Simulation summary

According to SevenNet-0 (machine-learned potential), a zinc-for-thallium substitution (ZnTl) in DyTl3 in Pm-3m (1 in 24) has a substitutional energy of 0.1 eV.
According to PBEsol, a phosphorus-for-nitrogen substitution (PN) (site 2 of 2) in MgCN2 (magnesium carbodiimide) in Pnma (1 in 16) has a substitutional energy of 3.4 eV.
At the r2SCAN level, an aluminum-for-gallium substitution (AlGa) in Zr6AuGa in Pm-3 (1 in 4) shows a substitutional energy of 0.3 eV.
According to r2SCAN, a platinum-for-rhodium substitution (PtRh) (next to 12 Ir) in Ir7Rh3 in P-1 (1 in 9) has a substitutional energy of 0.4 eV.
At the r2SCAN level, a magnesium-for-lithium substitution (MgLi) (site 3 of 3) in Li2NbO3 in C2/m (1 in 12) shows a substitutional energy of -0.1 eV.
At the HSE06 level, a cadmium-for-aluminum substitution (CdAl) in Sc3RhAl3Si2 in P-62m (1 in 9) shows a substitutional energy of 0.9 eV.
According to PBEsol, As substituting for Zn in stannite Cu2ZnSiTe4 in I-42m (1 in 4) has a substitutional energy of 2.0 eV.
According to HSE06, a germanium-for-arsenic substitution (GeAs) (site 1 of 2) in K2Mo3As3 in P-6m2 (1 in 12) (remark: doubtful: it includes the strain energy of another functional's geometry) has a substitutional energy of 1.2 eV.
According to PET-OMat-S (machine-learned potential), a molybdenum-for-hafnium substitution (MoHf) in Hf2S (dihafnium sulfide) in P-3m1 (1 in 18) has a substitutional energy of 1.9 eV.
At the PET-MAD-S 1.6 (machine-learned potential) level, a phosphorus-for-tellurium substitution (PTe) in zinc-blende mercuric telluride (1 in 16) shows a substitutional energy of 1.1 eV.
At the HSE06+D3(BJ) level, a tellurium-for-titanium substitution (TeTi) in 1T-titanium(IV) selenide (1 in 9) shows a substitutional energy of 4.4 eV.
At the LDA level, a copper-for-cadmium substitution (CuCd) (site 2 of 3) in Cd2HgS3 in P1 (1 in 12) (remark: doubtful: it includes the strain energy of another functional's geometry) shows a substitutional energy of 1.2 eV.
At the vdW-DF3-opt2 level, a bromine-for-sulfur substitution (BrS) in NiAs-type titanium(II) sulfide (1 in 18) (remark: doubtful: it includes the strain energy of another functional's geometry) shows a substitutional energy of 2.2 eV.
At the r²SCAN+SOC level, Cu substituting for Ru in Ru2GaB in C2/c (1 in 12) (remark: doubtful: it includes the strain energy of another functional's geometry) shows a substitutional energy of 1.3 eV.
According to HSE06, a strontium-for-barium substitution (SrBa) in BaCoSO in P2_1/m (1 in 8) has a substitutional energy of 0.2 eV.
According to PBEsol, an yttrium-for-palladium substitution (YPd) in pyrite-type palladium dinitride (1 in 8) (remark: doubtful) has a substitutional energy of -3.1 eV.
At the rev-vdW-DF2 level, Na substituting for Nb (site 1 of 3) in 4H-NbSe2 in P-6m2 (1 in 16) (remark: doubtful: it includes the strain energy of another functional's geometry) shows a substitutional energy of 2.9 eV.
According to MACE-MPA-0 (machine-learned potential), a zirconium-for-palladium substitution (ZrPd) (site 3 of 3) in tetragonal palladium(II) sulfide (1 in 16) has a substitutional energy of -2.3 eV.
At the PET-OMAD-S (machine-learned potential) level, a tantalum-for-niobium substitution (TaNb) (next to 12 Al) in Ti3Nb3Al10 in Cmmm (1 in 6) shows a substitutional energy of 0.4 eV.
According to r²SCAN+D3(BJ), a niobium-for-hafnium substitution (NbHf) in HfZr2SnSe8 in P-3m1 (1 in 4) (remark: doubtful) has a substitutional energy of 2.2 eV.
According to HSE06, a lead-for-silver substitution (PbAg) (next to 4 Ag, 5 Co and 3 Cu) in Co2Ag2Cu3 in Cm (1 in 10) (remark: doubtful: it includes the strain energy of another functional's geometry) has a substitutional energy of 0.0 eV.
According to PET-MAD-S 1.6 (machine-learned potential), a zinc-for-palladium substitution (ZnPd) (site 3 of 4) in Ti2Pd9Ge in P4/mmm (1 in 36) has a substitutional energy of 0.2 eV.
According to PBEsol, an aluminum-for-mercury substitution (AlHg) (3-fold site) in Cs2Hg3Sn2S8 in P-1 (1 in 6) has a substitutional energy of -1.5 eV.
At the PBEsol level, Cd substituting for Mo (4-fold site) in β′-MoO3 in P21/c (1 in 8) shows a substitutional energy of 11.1 eV.
According to HSE06, a zirconium-for-hafnium substitution (ZrHf) in Hf2Ni2AlSb in Fdd2 (1 in 8) (remark: doubtful: it includes the strain energy of another functional's geometry) has a substitutional energy of -0.2 eV.
At the HSE06 level, a zirconium-for-strontium substitution (ZrSr) in Sr3Ta4O12 in Im-3 (1 in 6) (remark: doubtful) shows a substitutional energy of 4.5 eV.
At the HSE06 level, a tin-for-arsenic substitution (Sn_As) (next to 3 As, 2 Mo and 1 V) in VMoAs4 in Cm (1 in 24) shows a substitutional energy of 0.8 eV.
At the MACE-MPA-0 (machine-learned potential) level, As substituting for Ge in SrRh2SiGe in I4mm (1 in 5) shows a substitutional energy of -0.2 eV.
According to HSE06, Ge substituting for Ga in CuCd2GaS4 in Cm (1 in 4) (remark: doubtful: it includes the strain energy of another functional's geometry) has a substitutional energy of 1.9 eV.
According to HSE06, F substituting for O (4-fold site) in HgWO4 in C2/c (1 in 16) (remark: doubtful: it includes the strain energy of another functional's geometry) has a substitutional energy of 0.4 eV.
At the HSE06 level, a ruthenium-for-chromium substitution (RuCr) in cubic Laves phase TaCr2 (1 in 16) shows a substitutional energy of -1.1 eV.
According to SevenNet-0 (machine-learned potential), an aluminum-for-cobalt substitution (AlCo) in ScFeCo2C in P4/mmm (1 in 12) has a substitutional energy of 0.3 eV.